Computed values

- Lu2GeTe in I-42d, tetragonal: HSE06 hybrid DFT volume 36 Å³ per atom
- Y4ScCu5(110) surface in P4/mmm, tetragonal, 9.6 Å film: HSE12s work function 3.3 eV
- LiCd2AlSe4 in I-4, tetragonal, neutral missing selenium atom, 40-atom cell, from the pure elements: DFT (PBEsol) formation energy 3.0 eV
- Ti2RuNi2Al5(110) surface in P4/mmm, tetragonal, 6.2 Å film: r2SCAN meta-GGA surface energy 1.9 J/m²
- ZrTeS4 in C2/m, monoclinic, freestanding sheet, 1 layer: rVV10 hole mass (harmonic mean over directions) 0.316 m_e
- Ba2Zn2O2SeTe in P3m1, trigonal: LDA+U calculated smallest direct gap 1.049 eV
- Cu4Ni2SiGeO10 in Cm: r2SCAN meta-GGA density 5.092 g/cm³, mean distance to the nearest neighbour 1.795 Å, lattice constant a 9.435 Å, lattice constant b 6.255 Å, lattice constant c 7.961 Å, β of the conventional cell 118.6 °
- GeO2 in Pnma, (100) surface, 9.7 Å film: r2SCAN meta-GGA surface energy 1.3 J/m²